Computed values

1. H-covered Ru(0001) (θ = 1 ML, fcc sites), C atom (in C7H20NSi, which has no bond to the surface; bonded to 2 H, C and N; one of 2 alike) of reacted SiMe3(NEt2) (turned into C7H20NSi (with H from the slab, with no bond to the surface)), surface coverage 0.99 nm⁻²: RPBE ΔSCF on r2SCAN+rVV10 geometries (remark: not checked against measurements; other products may be lower; the hole is probably overscreened in this small cell) core-level C 1s binding-energy shift (relative to C bonded to 2 H, N and C in gaseous SiMe3(NEt2), after adding the adsorbate-free surface's work function) 0.76 eV
2. interstitial O at the Σ9 (221)[1-10] symmetric tilt grain boundary in fluorite CoSi2, 1.27 nm² per solute atom: RPBE (remark: not checked against measurements) segregation energy of the most favorable segregation site, with respect to an interstitial site in bulk CoSi₂ (negative for binding) -1.25 eV
3. elementary step *SiCl₂ → *SiCl + *Cl over Sc/Si-terminated ScSi(010) (lattice parameters ordered c < a < b): optB88-vdW//rev-vdW-DF2 (remark: the same calculation in rev-vdW-DF2 missed its lab check; the barrier may be far too high, as the path may not begin at the reactant's lowest pose; only an estimate, as no saddle converged) E_a from the adsorbed reactant 0.65 eV, E_TS relative to the gas-phase reactant -2.64 eV
4. bare (110)-oriented surface of rutile-structured TiO₂, Cl atom (in Cl3Hf; bonded to Hf, and to Ti of the surface; one of 2 alike) of the adsorbed product of the step HfCl4 → HfCl3* + Cl*, surface coverage 0.87 nm⁻²: r2SCAN+rVV10 (remark: the product may have lower forms) internuclear distance of the chlorine-hafnium bond 2.49 Å, Cl(adsorbate)-Ti(surface) bond distance 2.60 Å, height z (z = 0 at the top heavy atom of the adsorbate-free surface) 1.2 Å
5. F_O defect in amorphous Ga₂O₃, Ga–O bond distances of 1.81, 1.87 and 1.92 Å at this oxygen site before the defect is introduced: HSE (remark: a learned potential made the glass; not checked against measurements; one site in one model; includes a lasting rearrangement of the glass) transition level ε(+1/-1) measured down from the CBM 0.10 eV
6. diamond cubic silicon, Zn_Si–Naᵢ center, most stable geometry for each charge state: DD-r2SCAN relaxation volume ΔV_rel of the 0 charge state 16.6 Å^3, min. slope of formation energy vs. (001) biaxial tensile strain across orientational variants of the defect, charge 0 -137 meV/%, biaxial strain coefficient of the defect formation energy ((001) plane, tensile positive), highest value over all orientations, charge state 0 -126 meV/%, lowest slope of formation energy vs. tensile strain among defect orientations, uniaxial stress along [110], charge 0 -84 meV/%, strain derivative of the defect formation energy for uniaxial stress along [110] (tensile strain positive), charge state 0, maximum over defect orientations -34 meV/%
7. cubic Al₃Sc (scandium trialuminide) (Pm-3m, No. 221), Ir_Al defect: GGA-PBEsol (remark: not checked against measurements) E_f − E_f,min for Ir sites, Al-rich limit bounded by zero native defect formation energy 0.00 eV, E_f − E_f,min for Ir sites, Sc-rich limit bounded by zero native defect formation energy 0.00 eV, defect formation energy relative to the lowest-energy Ir site, with chemical potentials halfway between their extremes 0.00 eV
8. the gas-phase ion-pair formation e⁻ + V(NH2)2 → V(NH2)⁺ + NH2⁻ + e⁻: CCSD(T)//ωB97X-D3(BJ) (remark: not checked against measurements) 0 K thermochemical limit for the reaction 9.74 eV